DFT results

compound & symmetry & case & method & result \\
\hline
orthorhombic NbVPt8 & Cmmm & - & GGA-PBEsol & elastic Debye temperature 312.0 K \\
orthorhombic Zn6SeTe5 & Pmm2 & - & r2SCAN0 & calculated smallest direct gap 2.921 eV \\
Sn3C & Imm2 & - & HSE & volume 25.9 Å³ per atom \\
tetragonal MgHgZn2Se4 & P-4m2 & (001) biaxial strain, ε = -3% & WC & volume 24.4 Å³ per atom \\